DFT results

rhombohedral ThOBr (R-3m, no. 166) by r2SCAN+rVV10 shifted to the HSE06 gap => direct-transition absorption coefficient α(589 nm) 21 per μm
monoclinic AgV3O8 (C2/m, no. 12) by r2SCAN shifted to the HSE06 gap => direct-transition absorption coefficient α(589 nm) 19 per μm
triclinic C24H24I2S2Si2 (P-1, no. 2) by r2SCAN+rVV10 shifted to the HSE06 gap => direct-transition absorption coefficient α(589 nm) 12 per μm
triclinic Tl2CuCo3F12 (P1, no. 1) by r2SCAN+U shifted to the HSE06 gap => direct-transition absorption coefficient α(589 nm) 14 per μm
monoclinic Ca2Sb2O2Se3 (C2/m, no. 12) by r2SCAN shifted to the HSE06 gap => direct-transition absorption coefficient α(589 nm) 27 per μm
tetragonal CsAt2F (P4/mmm, no. 123) by r2SCAN+rVV10 shifted to the HSE06 gap => direct-transition absorption coefficient α(589 nm) 0.60 per μm, ideal solar cell efficiency for a 0.5 μm thick absorber with direct absorption only 12.1 %
orthorhombic Ag2BiAlS4 (Pmn2_1, no. 31) by r2SCAN shifted to the HSE06 gap+SOC => direct-transition absorption coefficient α(589 nm) 5.2 per μm
NdSmGeBr2 (P3m1) by r2SCAN+rVV10 shifted to the HSE06 gap (remark: 4f levels left out) => direct-transition absorption coefficient α(589 nm) 33 per μm, ideal solar cell efficiency for a 0.5 μm thick absorber with direct absorption only 8.6 %
monoclinic TlReOCl4 (C2/m, no. 12) by r2SCAN+rVV10 shifted to the HSE06 gap => direct-transition absorption coefficient α(589 nm) 25 per μm
Cs3VF8 (P63mc) by r2SCAN shifted to the HSE06 gap => direct-transition absorption coefficient α(589 nm) 9.2 per μm
hexagonal MgCrN2 (P6_3/mmc, no. 194) by r2SCAN shifted to the HSE06 gap => direct-transition absorption coefficient α(589 nm) 18 per μm
triclinic AuPuI6 (P-1, no. 2) by r2SCAN+rVV10 shifted to the HSE06 gap => direct-transition absorption coefficient α(589 nm) 18 per μm
monoclinic Ag2Ni(BO3)2 (C2/m, no. 12) by r2SCAN+U shifted to the HSE06 gap => direct-transition absorption coefficient α(589 nm) 57 per μm
TlCuTcF6 (P312) by r2SCAN shifted to the HSE06 gap => direct-transition absorption coefficient α(589 nm) 37 per μm
tetragonal CsAuBr3 perovskite by r2SCAN+rVV10 shifted to the HSE06 gap => direct-transition absorption coefficient α(589 nm) 37 per μm
monoclinic SrSe2 (C2/c, no. 15) by r2SCAN+rVV10 shifted to the HSE06 gap => direct-transition absorption coefficient α(589 nm) 22 per μm